Q: What does TPSS give for Sn2SSe (space group Pmn2_1)?
A: The computed E_gap is 0.65 eV.

Task: estimate the PBE+D3(BJ) result for CuAlI3Br (space group Cm) (at 0.5 GPa).
Answer: conduction-band effective mass 0.60 mₑ